Simulation summary

formula  case  method  remark  Al-O distance in the transition state (breaking bond) [Å]  magnitude of the transition state's imaginary frequency (rigid slab) [cm-1]  zero-point correction to the forward barrier [eV]
the reaction Al(C2H5)(dmap)* → Al(C2H5)* + dmap* on Al-terminated θ-CuAl2(001)  dmap: 1-dimethylamino-2-propoxide  rev-vdW-DF2  DFT didn't follow the whole path  2.55  104  -0.03